Calculated properties

At the PBEsol on HSE06 geometries level, Re on Sn's site in rutile SnO2 in P42/mnm (charge +2, spin 1/2, about D2h symmetry, nucleus: O with 3 Sn at 2.06 to 2.07 Å, 3.61 Å from the atom with the most spin, mean of 4 alike) shows an isotropic hyperfine parameter a for ¹⁷O of -0.46 MHz, a ¹⁷O dipolar hyperfine coupling T (A∥ = a_iso + 2T) of -0.34 MHz, an electric quadrupole interaction constant eQV_zz/h of O-17 of 6.61 MHz and a Voronoi spin population of the atom of 0.001 electrons. According to binary-encounter-Bethe (BEB) theory on Hartree-Fock orbitals with an ωB97M-V threshold, gaseous SiH2ClBr (name: bromochlorosilane) (remark: this method missed its lab check) has a maximum of the total ionization cross section σ_ion(E) for electron collisions of 10.7 Å². According to PBEsol ΔSCF on r²SCAN+rVV10 geometries, a surface Hf atom (bonded to 5 O and 2 F, and to O of the adsorbate; 1.4 Å below the adsorbate-free surface's top heavy atom) beside adsorbed atomic O on fluorinated monoclinic HfO2(001), with 7.6 bridging F per nm² (coverage 0.95 per nm²) (remark: its lab check passed, but had no case like this; one of several forms of this termination; the surface is metastable, as it has a lower form; less sure for a transition metal in a compound) has a binding energy offset of the hafnium 4f7/2 photoemission peak from the substrate's own peak of 0.42 eV. According to r²SCAN+rVV10 on r²SCAN geometries, an excess Ca atom in non-crystalline Si2N2O (midgap Fermi level) (remark: not checked against measurements; a learned potential made the glass; no lower charge was tried; the guest binds to a flaw of the glass in some cells) has a minimum-energy charge state q of 0.00 e.